DFT-HSE06 run on As2Ti6Zn (P-62m) finished: mean density of states in a window of roughly ±0.2 eV centred on EF = 0.543 states/eV per atom